Calculated properties

| crystal | symmetry | system | functional | remark | result |
|---|---|---|---|---|---|
| HfO$_{4}$Zr | Pc, no. 7 | Sr on the Hf site adjacent to W on the Hf site (SrHf–WHf), polar orthorhombic phase, Hf and Zr in alternate (001) planes, charge -2, spin 1, about C1 symmetry, nucleus: Zr with 7 O at 2.04 to 2.25 Å, 3.43 Å from the atom with the most spin | PBEsol on HSE06 geometries | not checked against measurements | quadrupole coupling eQVzz/h of ⁹¹Zr 18.9 MHz |
| monoclinic O$_{2}$Zr | P2$_{1}$/c, no. 14 | Hf on the Zr site adjacent to La on the Zr site (HfZr–LaZr), charge 0, spin 1/2, about C1 symmetry, nucleus: Zr with 7 O at 2.04 to 2.25 Å, 3.19 Å from the atom with the most spin | r2SCAN on HSE06 geometries | a lower, rearranged state exists | quadrupole coupling eQVzz/h of ⁹¹Zr -21.8 MHz; net spin on the atom (in its Voronoi cell) -0.004 electrons |